Formula	Case	Theory	Remark	Result
SiO2(101) surface in the α-cristobalite phase with a silanol number of 4.9 OH/nm² (single silanols)	etch step (*O)3SiF + HF(g) + H2O(g) → (*O)2SiF2 + *OH + H2O(g) (HF breaking the Si-O back bond, with H2O as the proton's relay; biaxially strained by -4%), in-plane cell area of 1.50 nm²	transition-state theory on RPBE//r²SCAN+rVV10	r2SCAN+rVV10 missed its lab check on barriers	decadic logarithm of the barrier-crossing rate constant in s⁻¹ from the adsorbed state at 25 °C -17.9; decadic logarithm of the barrier-crossing rate constant in s⁻¹ from the adsorbed state at 250 °C -5.1; decadic logarithm of the barrier-crossing rate constant in s⁻¹ from the adsorbed state at 600 °C 1.7
Si(111), with one H on each top Si atom	etch step I2(g) → I (on a further Si) + I (on a further Si), with the surface's Si-Si parted, and Si-H formed (the first reaction of I2 near the Si-Si back bond of (*Si)3SiI), 1.15 nm² cell	HSE06-D3(BJ)//r²SCAN+rVV10	r2SCAN+rVV10 missed its lab check on barriers; another bond may react more easily	energy barrier from the adsorbed reactants to the transition state 1.12 eV; ΔETS vs. isolated reactants 0.63 eV; ΔE‡_rev 0.51 eV; overall barrier height (largest energy of any state relative to any preceding state) 1.12 eV
Hf0.5Zr0.5O2 with the monoclinic P21/c structure, Zn acceptors on 3.12% of the cation sublattice, O-site vacancies (1.56%) providing charge compensation	polar-phase (001) in-plane lattice, ε∥ = +2%, this phase in its lowest-energy epitaxial orientation, single quasirandom Zr16Hf15ZnO63 supercell	HSE06 on r²SCAN+rVV10 geometries	not checked against measurements	ΔE vs. polar Pca21 film -94.4 meV per formula unit
amorphous oxide with a metal composition of In:Ga:Zn = 2:1:2	O atom (bonded to 1 In and 3 Zn; 3.34 Å from the defect) at interstitial H (charge +1; as a hydroxyl; nearest metals Zn at 2.5 Å, Zn at 2.6 Å, In at 2.8 Å, In at 2.8 Å and In at 3.2 Å)	r²SCAN	not checked against measurements; a learned potential made the glass; includes a lasting rearrangement of the glass; without the cell's charged background, about 0.2 eV higher per unit of positive charge; with the core hole its sign may differ	O 1s BE shift (initial state only) vs. mean O BE of the defect-free film 0.17 eV; initial-state contribution to the O 1s binding energy shift, referenced to the same atom with no defect present -0.01 eV
zinc blende GaP	complex formed by a S-for-P substitution and a N-for-P substitution (S_P–N_P), charge +1, Cs symmetry, local vibrational mode: the 2nd highest of 3	r²SCAN	-	fraction of the mode's kinetic energy localized on the defect's N atom 0.91; tilt of the defect N atom's oscillation direction away from ⟨110⟩ 0 degrees
β-Ga2O3	complex formed by the O vacancy and a N-for-O substitution (V_O–N_O), 4-fold Ga-coordinated O site (mean distance 2.01 Å) and 3-fold Ga-coordinated O site (mean distance 1.87 Å), total magnetic moment 1 μB for q = 0 and 0 μB for q = -1, metastable configuration for q = 0	DD-r²SCAN	one charge is never the lowest (negative U); the host also self-traps holes; such values missed their lab check	vertical photoluminescence energy for hole capture at charge -1 1.76 eV; vertical photoionization energy for hole emission from charge state 0 4.58 eV
bare anatase TiO2(101)	reaction TiCl4 → TiCl3* + Cl* (dissociative adsorption), 1.16 nm² cell	r²SCAN+rVV10	so low a frequency is only rough	imaginary wavenumber of the transition state (lower limit) 109 cm⁻¹
As on Ga's site with added H near the interface of Al2O3 on As-terminated In0.5Ga0.5As(001)	2.3 Å into the In0.5Ga0.5As from interface 1, the upper As-terminated (001) face of In0.5Ga0.5As against Al2O3	HSE	one site in one model; shallow levels aren't counted	charge state stable throughout the band gap of In0.5Ga0.5As 1 e